When Al<sub>4</sub>MnLa (space group Pmma, orthorhombic) is calculated with r²SCAN + SOC, the magnetic anisotropy constant is 0.21 MJ/m³ and the magnetic anisotropy energy is 0.15 meV per magnetic atom.